First-principles data

near-interface Ge dangling bond with three Ge back-bonds at HfO₂/Ge(001), 0.7 Å into the Ge from interface 2, the lower (001) face of Ge against HfO2, total charge 0, reaction: among the atoms of Ge• + HCl, a step that breaks Ge-Ge, Hf-O and O-H and forms Ge-H and Hf-Cl; RPBE (remark: one path at one site in one model; the end is hardly a minimum; the products have a lower arrangement; not checked against measurements); final-state energy relative to the isolated neutral dangling bond and gas-phase HCl: 1.44 eV